| compound | space group | case | method | result |
|---|---|---|---|---|
| Mn6Zn2BN | P4/mmm | - | DFT-PBE | atomic volume 12 Å3/atom |
| YScAlN3 | P3m1 | - | DFT-PBE | calculated band gap 0.4 eV |
| ScNiZn2 | Fm-3m | - | DFT (r2SCAN) | N(E) within ~0.2 eV of E_F 0.423 states/eV per atom; Fermi velocity averaged over the Fermi surface 5.448 10⁵ m/s |
| monoclinic silver antimony disulfide | C2/c | ε_[001] = +1.5%, uniaxial | mBJ | hole effective mass m_h* harmonically averaged over directions 1.170 m0 |
| YAgS2O8 | Amm2 | - | MACE-MPA-0 (machine-learned potential) | formation energy per atom -1.9 eV atom⁻¹ |
| MoFeGa2Ge2 | P-4m2 | -0.8% uniaxial strain along [100] | PET-OMat-S (machine-learned potential) | atomic volume 16 Å3/atom |
| Fe2Bi2Pb4O13 | Imm2 | - | PBE+U | unit-cell edge length a 7.388 angstrom; lattice constant b 7.744 angstrom; c-axis lattice parameter 10.89 angstrom |
| Ba2SnTiO6 | Amm2 | -1.5% uniaxial strain along [010] | PET-OMat-S (machine-learned potential) | energy relative to the unstrained structure 2.010 meV/atom; uniaxial normal stress (compression negative) -3.048 GPa |
| ZrPtS2Se2 | C2/m | - | PBE+rVV10L | calculated band gap 0.0 eV |
| MgCd2Zn3Se6 | P31m | - | PBE+U | CBM effective mass 0.13 m0 |
| CrOCl (chromium(III) oxide chloride) | - | two-dimensional (2D) nanosheet, in-plane ε_xx = ε_yy = +0.8% | RPBE+U | E_vac − E_CBM 5.3 eV |
| GaIn6P7 | R3m | under biaxial strain of -1.6% in the (0001) plane | DFT (r2SCAN) | CBM effective mass 0.11 m0 |